When orthorhombic ZnGa2GeN4 (space group Pmc21) is calculated with DFT (r2SCAN), the mass density is 6.07 g/cm^3, the E_hull (compound itself excluded from the hull) is 2 meV/atom and the E_coh per atom is 4.24 eV atom⁻¹.
When trigonal CaZr2N3 (space group P-3m1) is calculated with DFT (r2SCAN), the mass density is 5.71 g/cm^3, the E_hull (compound itself excluded from the hull) is -7 meV/atom, the E_coh per atom is 6.47 eV atom⁻¹ and the density of states at the Fermi level is 0.19 per eV per atom.
We ran rev-vdW-DF2 on triclinic BeBCN3 (space group P1) and found that its mass density is 2.28 g/cm^3 and its E_hull (compound itself excluded from the hull) is 0 meV/atom.
When rhombohedral Bi3S4 (space group R-3m) is calculated with DFT (r2SCAN), the mass density is 6.60 g/cm^3, the E_hull (compound itself excluded from the hull) is 111 meV/atom, the E_coh per atom is 2.94 eV atom⁻¹ and the density of states at the Fermi level is 0.31 per eV per atom.
When hexagonal Ca10V6O25 (space group P-6) is calculated with r²SCAN+U, the mass density is 3.12 g/cm^3 and the E_hull (compound itself excluded from the hull) is -11 meV/atom.
When triclinic BaCuO2(O2) (space group P-1) is calculated with r²SCAN+U, the mass density is 4.89 g/cm^3 and the E_hull (compound itself excluded from the hull) is 54 meV/atom.
When trigonal Sr2LaY2Se4I2 (space group P-3m1) is calculated with r²SCAN+rVV10, the mass density is 5.29 g/cm^3, the E_hull (compound itself excluded from the hull) is 41 meV/atom, the E_coh per atom is 4.86 eV atom⁻¹ and the density of states at the Fermi level is 0.40 per eV per atom.
When tetragonal BaRh2Sb2 (space group I4/mmm) is calculated with DFT (r2SCAN), the mass density is 7.80 g/cm^3, the E_coh per atom is 4.37 eV atom⁻¹ and the density of states at the Fermi level is 0.755 per eV per atom.
When rhombohedral ScTa2CN2 (space group R-3m) is calculated with DFT (r2SCAN), the mass density is 11.39 g/cm^3, the E_hull (compound itself excluded from the hull) is 63 meV/atom, the E_coh per atom is 7.60 eV atom⁻¹ and the density of states at the Fermi level is 0.41 per eV per atom.
We ran r²SCAN+U on cubic Zn2W3O8 (space group P213) and found that its mass density is 8.95 g/cm^3 and its E_hull (compound itself excluded from the hull) is 171 meV/atom.
When trigonal CdNb6S8 (space group P-3) is calculated with DFT (r2SCAN), the mass density is 5.63 g/cm^3, the E_hull (compound itself excluded from the hull) is 22 meV/atom, the E_coh per atom is 5.39 eV atom⁻¹ and the density of states at the Fermi level is 0.29 per eV per atom.
When ZnGaAlGeAs4 (space group I-4) is calculated with DFT (r2SCAN), the mass density is 4.89 g/cm^3, the E_hull (compound itself excluded from the hull) is 13 meV/atom and the E_coh per atom is 3.28 eV atom⁻¹.